Computed values

BeLiAs in P4/nmm, no. 129
functional: DFT-r2SCAN
lattice thermal conductivity along the c axis at 300 K (BTE, r2SCAN): 4.63 W/m·K